First-principles data

[DFT-r2SCAN] NASICON-type RbSn2(PO4)3: P 3p orbital occupancy per atom = 1.1, occupied P 3p band center relative to the valence band maximum = -4.81 eV, O 2p orbital occupancy per atom = 5.1, occupied O 2p band center relative to the valence band maximum = -2.46 eV
[r2SCAN+rVV10 shifted to the HSE06 gap] AgHg(BF4)F2 [P1]: n∞ = 1.57, optical permittivity ε_opt = 2.46, n at 589 nm = 1.59, long-wavelength birefringence = 0.137, double refraction for 589 nm light = 0.154, Vd = 43